Within r2SCAN meta-GGA, W on In's site next to interstitial O in InGaZnO4 (P2/m) (with its cations ordered, on the In site with 6 O neighbours at a mean 2.19 Å, net spin 0 μB at charge +3 and 1 μB at charge +2, in a metastable form at charge +2) (remark: one charge is never the lowest (negative U); such energies were too low in their lab check) is found to have an E<sub>opt</sub> (vertical), electron photoionization to the conduction band from charge +2 of 1.26 eV and an E<sub>em</sub> for hole capture at q = +2 (vertical, if radiative) of 0.53 eV. Within HSE06 ΔSCF on r2SCAN+rVV10 geometries, a Cl atom (bonded to 2 Ga of the surface) of reacted HfCl4 (split into Cl3Hf (on F and Ga) and Cl (on Ga)) on fluorinated β-Ga<sub>2</sub>O<sub>3</sub>(010), 2.9/nm² terminal F and 8.7/nm² bridging F (coverage = 0.73/nm2) (remark: its lab check passed, but had no case like this; the surface is metastable, as it has a lower form; other products may be lower) is found to have an E<sub>B</sub>(Cl 2p3/2) (adsorbate-free surface E<sub>vac</sub> = 0, calibrated to one experimental line) of 206.02 eV. the dissociation of adsorbed SiH<sub>3</sub>CH<sub>3</sub> into adsorbed SiH<sub>2</sub>CH<sub>3</sub> and H on the Br-covered, Si-terminated TaSi<sub>2</sub>(10-12) surface (7.9 Br nm⁻²) (supercell area of 1.53 nm²) was studied in harmonic transition-state theory on optB88-vdW//rev-vdW-DF2 (remark: the same calculation in rev-vdW-DF2 missed its lab check on clean surfaces' barriers; the surface itself rearranges; the layer rearranges into a higher form than its reference, and a lower one may exist; the layer has a lower arrangement that the search missed; may include a further rebuilding of the surface; only an estimate, as no saddle converged), where its log10 of the backward rate constant in site⁻¹ s⁻¹ at 300 °C and unit coverages equals 5.6. bond scission in SiFI3* yielding SiI3* + F* on hexagonal MoSi2(10-11) terminated by Si atoms was studied in harmonic transition-state theory on rev-vdW-DF2 (remark: this method missed its lab check on barriers; the surface itself rearranges; an adsorbate has partly split), where its log10 of the backward rate constant in site⁻¹ s⁻¹ at 300 °C and unit coverages equals -4.8. An O atom (bonded to 1 Ga and 2 Zn; 2.90 Å from the defect) at interstitial H (charge -1; as a hydroxyl; nearest metals Ga at 2.3 Å, Zn at 2.6 Å, Ga at 2.6 Å, In at 2.8 Å and In at 2.8 Å) in amorphous mixed oxide of indium, gallium and zinc in the atomic proportions 2:1:3 was studied in r2SCAN meta-GGA (remark: not checked against measurements; a learned potential made the glass; metals trap two of the electrons, and in HSE06 such forms are almost never as stable as charge +1; includes a lasting rearrangement of the glass; without the cell's charged background, about 0.2 eV higher per unit of positive charge; with the core hole its sign may differ), where its O 1s binding energy shift in the initial-state approximation, relative to the O mean in the pristine film equals 0.13 eV and its ΔE<sub>B</sub>(O 1s, initial state) with respect to the same site in the defect-free cell equals 0.07 eV. Within r2SCAN-D4//ωB97X-D3(BJ), the gas-phase oxidative addition CuCp + SiH4 → CuH(SiH3)Cp (remark: the same calculation in ωB97M-V missed its lab check on activation energies; part of the path wasn't followed, so the barrier may be higher) is found to have a TS enthalpy at 298 K relative to the separated reactants, triplet path of 112.5 kJ/mol. Within optB88-vdW//rev-vdW-DF2, the reaction Rh(acac)(cod)* → Rh(cod)* + acac* on Rh(211) precovered with 7.9 O per nm² (1.78 nm² cell, acac: acetylacetonate, cod: 1,5-cyclooctadiene) (remark: the same calculation in rev-vdW-DF2 missed its lab check on clean surfaces' barriers; the surface itself rearranges; only an estimate, as no saddle converged) is found to have a barrier height from the adsorbed reactant to the transition state of 0.49 eV. Within HISS, substitutional Sn at the Si site near the interface between SiO<sub>2</sub> and the polar faces of 4H-SiC (1.2 Å into the amorphous SiO2 from interface 2, the C face, (000-1), of 4H-SiC against SiO2, at a site bonded to 1 C + 3 O) (remark: one site in one model; includes a wider rearrangement of the stack; its depth differs with its charge; the same calculation in HSE06 missed its lab check) is found to have an effective correlation energy U_eff at charge state -1 of 0.48 eV. CF<sub>3</sub>C(O)CC(CF)O adsorbed on Al/Cu-terminated θ-CuAl<sub>2</sub> (101) slab was studied in rev-vdW-DF2, where its net QTAIM charge on the adsorbate equals -3.05 e, its work function change upon adsorption at one adsorbate per 1.88 nm² equals 0.46 eV and its maximum harmonic vibrational wavenumber of the adsorbate equals 1481 cm-1. N-decorated O vacancy near the interface of amorphous SiO<sub>2</sub> on amorphous InGaZnO<sub>4</sub> (a-InGaZnO<sub>4</sub> side of interface 2, d = 2.2 Å) was studied in HISS (remark: one site in one model; a metastable level in HSE06; includes a wider rearrangement of the stack; an unsure charge correction; the same calculation in HSE06 missed its lab check), where its defect level (+1/0) above E<sub>V</sub> of a-InGaZnO<sub>4</sub> equals 1.74 eV. A free-standing 1.13 nm thick (111) film of Pt (Fm-3m, cubic) (5 layers of atoms, upper face decorated with ordered oxygen adatoms (7.5 nm⁻²), J ∥ [1-21], T = 300 K) was studied in PBEsol + non-self-consistent spin-orbit coupling (remark: not checked against measurements), where its ballistic conductance per unit width equals 15.9 G₀/nm, its conductance per unit cross-section in the ballistic limit equals 1.09 ×10¹⁵ S/m², its ballistic conductance per unit area relative to bulk equals 0.613, its electrical conductivity normalized to the bulk value for the same constant relaxation time equals 0.430 and its ballistic conductance normalised by that of the bare film for the same transport direction equals 0.720. Within RPBE on r2SCAN geometries, the point defect Sc<sub>Ir</sub> in IrO<sub>2</sub> (P4<sub>2</sub>/mnm, tetragonal) (remark: not checked against measurements) is found to have a dissolution energy of Sc with elemental bulk Sc and Ir as reference states of -6.65 eV. A gain peak (mostly the C-H stretch of CH3 bonded to two Mo and Pt) in the infrared difference spectrum (after less before, reacting groups only, field normal to the surface, 20 cm-1 line width) of the step Pt(MeCp)Me3 → Pt(MeCp)Me2* + Me* on uncovered (110) face of molybdenum (1.1 nm² surface cell) was studied in r2SCAN+rVV10 (remark: such values missed their lab check in r2SCAN+rVV10; other bonds also changed, which the equation doesn't show; the product may have lower forms), where its ω<sub>harm</sub> equals 2206 cm-1. The reaction H2S(g) → SH* + H* (dissociative adsorption; SH goes to the Ga atom and H to the As atom) at two top atoms that face each other across a trough (bare Ga and bare As) on clean (110) face of GaAs (1.35 nm² supercell) was studied in r2SCAN+rVV10 (remark: not checked against measurements), where its E<sub>ads</sub> before reaction (negative = bound) equals -0.86 eV and its E(product) − E(separated reactants) equals -0.68 eV. Within optB88-vdW on rev-vdW-DF2 geometries, an ordered monolayer of the alcohol C10H5F17O (R-OH → RO* + ½ H2, R = 1H,1H,2H,2H-perfluorodecyl) on clean W(110) single-crystal surface (1-molecule cell, 3.54 molecules/nm²) (remark: not checked against measurements) is found to have an average reaction energy per adsorbate (uncoated surface and gas as reference, negative = favourable) of -2.71 eV. gaseous RhCp(CO)(thf) (name: carbonyl(cyclopentadienyl)(tetrahydrofuran)rhodium) was studied in r2SCAN-D4//ωB97X-D3(BJ) (remark: not checked against measurements), where its vertical ionisation energy (VIE) equals 6.21 eV, its adiabatic ionization potential equals 5.96 eV and its adiabatic EA with the anion optimized to a complex of weakly interacting fragments equals 0.95 eV. Within PBE0-D3(BJ) on r2SCAN+rVV10 geometries, the reaction Se-Se + HF → Se-F + H-Se of one molecule with one Se-Se bond in glassy As<sub>2</sub>Se<sub>3</sub> (one selected 2.35 Å bond with a low TS, the attacked Se bonded to 1 Se and 1 As, the leaving Se bonded to 1 Se and 1 As at 92° to the bond) (remark: a learned potential made the glass) is found to have a calculated Γ-point band gap of the cell before the molecule is introduced of 2.62 eV and a calculated band gap E<sub>g</sub> of the simulation cell (Γ point, pre-reactive complex) of 2.60 eV. Within collision-limit rate theory on ωB97M-V//ωB97X-D3(BJ), the protolytic ligand substitution of HfF<sub>4</sub>(g) with HN(CH<sub>3</sub>)<sub>2</sub>(g) that produces Hf(N(CH<sub>3</sub>)<sub>2</sub>)F<sub>3</sub>(g) and releases HF(g) (remark: this method missed its lab check on rates; no saddle was found, and the real rate may be far lower; the pair may be trapped as a complex; a second search found a slower path, over a saddle) is found to have an upper bound on log₁₀(k<sub>∞</sub>/k<sub>coll</sub>) at 100 °C of -14.5, an upper bound on log₁₀(k<sub>∞</sub>/k<sub>coll</sub>) at 200 °C of -11.5, an upper bound on log₁₀(k<sub>∞</sub>/k<sub>coll</sub>) at 300 °C of -9.6 and an upper bound on log₁₀(k<sub>∞</sub>/k<sub>coll</sub>) at 400 °C of -8.2. Within r2SCAN+rVV10, the band of the bend of CH bonded to two C and two Ru (one mode per cell) at the reacting site after the step RuCp2 → C10H9Ru* + H* (RuCp2 dissociates at a C-H bond of a ring) on Ru(0001), with a quarter layer of O in hcp hollows (2×2) (1.0 nm² cell) (remark: not checked against measurements; the product may have lower forms) is found to have a surface-normal component of the infrared intensity per cell of 7.8 km/mol. The point defect Gd<sub>Ti</sub> in tetragonal BaTiO<sub>3</sub> was studied in HSE06 hybrid DFT (remark: the perfect host is probably unstable at 0 K), where its Gd–O nearest-neighbour bond length for charge +1 equals 2.18 angstrom, its Δr(Gd) from the lattice site, q = +1 equals 0.10 angstrom, its Gd–O nearest-neighbour bond length for charge -1 equals 2.19 angstrom and its Δr(Gd) from the lattice site, q = -1 equals 0.08 angstrom. The reaction 1/2 O2(g) → O(surface) on clean Si<sub>0.5</sub>Ge<sub>0.5</sub>(100)-p(2×2) with asymmetric dimers after uptake of 13.1 O/nm² (1.23 nm² supercell) was studied in rev-vdW-DF2//r2SCAN+rVV10 (remark: r2SCAN+rVV10 missed its lab check on metals; a rebuilt layer, which a real surface needn't reach; one random arrangement of the alloy), where its mean energy of reaction for building up this coverage from zero equals -4.00 eV and its average ΔE of reaction over the coverage range from 9.8 per nm² to the present coverage equals -3.99 eV. Within rev-vdW-DF2, the band of the rock of CH3 bonded to Si (the highest in wavenumber of 3 such; 3 modes per cell) at the reacting site after the step SiMe3Cl → SiMe3* + Cl* on (-111)-oriented monoclinic HfO<sub>2</sub> with a bare surface (1.3 nm² surface cell) (remark: not checked against measurements; the product may have lower forms) is found to have a surface-normal component of the infrared intensity per cell of 78 km/mol. Within HSE06 hybrid DFT, a nearest-neighbor Mg<sub>B</sub>–Mg<sub>B</sub> pair in c-BN (charge 0, spin 1, about C2v symmetry, nucleus: N with 3 B at 1.50 to 1.51 Å and 1 Mg at 1.81 Å, 3.05 Å from the atom with the most spin, mean of 4 alike) (remark: probably depends on the cell's size) is found to have a N<sub>p</sub>↑ − N<sub>p</sub>↓ in the atom's PAW sphere of 0.063 electrons. Within r2SCAN+rVV10, tetragonal (P4mm) PbZr<sub>0.5</sub>Ti<sub>0.5</sub>O<sub>3</sub>(001) sandwiched between short-circuited Pd(001) electrodes (16 cation planes thick, ending in (Zr,Ti)O2 below and PbO above, ordered alloy, fcc Pd strained to fit the film, single domain, polarized toward the top interface, at the interface that the polarization points away from) (remark: not checked against measurements) is found to have an interlayer spacing between the last cation layer of the film and the first electrode layer of 2.41 angstrom, an electrode rumpling (first atomic layer) of 0.00 angstrom, a Bader charge summed over the near half of the electrode, per interface area of 1.74 e/nm², a mean Bader charge q<sub>Bader</sub> of the film's outermost O of -1.15 e and a maximum protrusion of film oxygen beyond the film's outermost cations of 0.35 angstrom.